At the r2SCAN level, Lu substituting for Ta in beta-TaNO (P21/c) (6.25% Lu) shows a net spin moment of the cell of 2 μB and a largest spin moment on one atom of 0.422 μB. At the vdW-DF-cx level, a (110) slab of MgZrNi₂ (thickness of about 9 Å, with substitution of the outermost Mg by In) shows a work function of 3.75 eV. According to r2SCAN, CsK2OsO4 (I-4m2) (remark: doubtful) has a largest spin moment on one atom of 0.467 μB. According to HSE06, the (112̄0) surface plane of InGa₂B₂P₅ (R3m) (slab thickness = 7.3 Å) has a surface energy of 0.45 J/m2. At the PBEsol level, K substituting for La in LiLa2FeO6 (R-3) (1 in 8) (remark: not the ground state) shows a net spin moment of the cell of 14 μB and a largest spin moment on one atom of 2.183 μB. According to rVV10, SrPdIn₄ (P2₁/m) has a density of states within about 0.4 eV of the Fermi level of 0.414 states/eV per atom. At the optB88-vdW level, Sc_{Zn}⁰ in Sc₃CuZn₃Si₂ (P31m) (periodic cell with 27 atoms) shows a density of states within about 0.4 eV of the Fermi level of 0.432 states/eV per atom. At the SOGGA level, WTiO4 (P21212) (remark: doubtful: the average over energy may be far from the value at the Fermi level itself, and can even change the other way) shows a density of states within about 0.4 eV of the Fermi level of 0.577 states/eV per atom. According to PBEsol, Ta4Pt4Si3Ge (Pm) has a volume of 15.1 Å³/atom. At the DD-RSH-CAM level, zinc-blende BePo shows a calculated widest gap near the Fermi level of 2.313 eV and a calculated gap between filled and empty levels of 2.313 eV. According to r2SCAN, Mn3Rh (Pm-3m) has a density of states within about 0.2 eV of the Fermi level of 1.353 states/eV per atom and a mean Fermi velocity of 3.355 10⁵ m/s. According to PBE0, Ag₂HgGeS₄ (I4̄) has a calculated band gap of 2.20 eV. According to r2SCAN, Ti substituting for Ta (site 1 of 4) in Ta2CN (P-6m2) (12.5% Ti) has a lattice constant a of 2.991 Å, a lattice constant c of 22.80 Å, a mean distance from the doped site to its 6 nearest neighbours of 2.198 Å and a change in volume per atom of -0.686 %. At the PBEsol level, V_{Au}⁰ in LiAuP₂ (Cc) (32 atoms per supercell, pure elements as reference) shows a formation energy of 1.50 eV. According to HSE06, the (1 1 0) surface plane of HoOH (F4̄3m) (slab thickness = 9.2 Å) has a magnetic moment of 1.33 μB/atom. At the rMS-RPBEl level, the (101) surface of RuNi2Al3 (P4/mmm) (11.2 Å film) shows a work function of 4.33 eV. At the r2SCAN level, the (1 1 1) surface plane of Pd₆Zn₂B (Fm3̄m) (slab thickness = 13.7 Å) shows a mean distance to the nearest neighbour of 2.196 Å, a distance between the film's outermost nuclei of 11.48 Å and a shortest distance between two atoms of 2.026 Å. According to PET-OMat-S (machine-learned potential), V_{Si}⁰ (site 7 of 10) in Sn₃GeSi₁₀ (R3m) (42 atoms per supercell, pure elements as reference) (remark: doubtful: a label or description may not fit the structure that was computed) has a formation energy of 0.91 eV. According to PBEsol, the (1 0 0) surface plane of β-NaFeO2-type LiInS₂ (slab thickness = 3.4 Å) has an ionization potential of 6.17 eV. According to HSE06, P substituting for Se in a sheet of TeSe2 (1 in 24) has an electron affinity of 5.72 eV. According to r2SCAN, TiNiAl₃ (Cmcm) has a density of 4.328 g/cm³, a mean distance to the nearest neighbour of 2.563 Å, a lattice constant a of 4.117 Å, a lattice constant b of 17.51 Å, a lattice constant c of 3.993 Å and a mean distance from Ti to its 12 nearest neighbours of 2.722 Å. According to HISS, YRh6Si4 (P-6m2) has a density of states within about 0.4 eV of the Fermi level of 0.255 states/eV per atom. According to PBEsol, Zr substituting for Y in MgY2Ag5 (I4/mmm) (1 in 8) has a substitution energy of 0.89 eV. At the r²SCAN+D3(BJ) level, an isolated sheet of NbTi₂Sn₂S₁₀ (C2/m) (1-layer) shows a work function of 5.89 eV. According to PET-OMat-S (machine-learned potential), AgSbSeS₂ (Cm) has a shear modulus (Hill average) of 11.02 GPa, a Young's modulus (Hill average) of 29.38 GPa, a highest zone-centre vibration of the computed cell of 381.6 cm⁻¹, an energy of mixing from AgSbSe3 and AgSbS3 in the C2/m structure of 5.245 meV/atom, a Poisson's ratio (Hill average) of 0.333 and a longitudinal speed of sound in a polycrystal of 3.055 km/s. At the r2SCAN level, Mn_{Cu} in TiCu₂ (Fd3̄m) (1 out of 16) shows a lattice constant a of 6.889 Å, a mean distance from the doped site to its 6 nearest neighbours of 2.439 Å and a change in volume per atom of 0.959 %. At the TM level, Si_{C} in ZrTiCSe (P6₃mc) (1 out of 8) shows a density of states within about 0.4 eV of the Fermi level of 0.321 states/eV per atom. According to PBEsol, MgLa2SiO6 (I4/m) has a volume of 10.9 Å³/atom. At the BEEF-vdW level, the (110) surface of BaScAuTe3 (Cmcm) (12.5 Å film) (remark: doubtful: the cells may differ in a second way, such as a distortion that only some of them made, so their differences needn't come from the stated change) shows an electron affinity of 4.09 eV. According to r2SCAN, La3CoAl3Si2 (P-62m) has a lattice constant a of 7.175 Å, a lattice constant c of 4.371 Å, a density of 5.222 g/cm³, a mean distance to the nearest neighbour of 2.801 Å and a shortest distance between two atoms of 2.703 Å. At the PBEsol+D3(BJ) level, Sb_{S} (site 3 of 3) in Hg₅ZnS₃Se₃ (P3m1) (1 out of 9) (remark: doubtful: it includes the strain energy of another functional's geometry) shows a substitution energy of 2.01 eV. At the r2SCAN level, CoInAgCu₂ (Cmcm) (remark: doubtful: the cell and its end members may not have kept one structure) shows an energy of mixing from CoAg2Cu2 and CoIn2Cu2 in the I4/mmm structure of -53.95 meV/atom.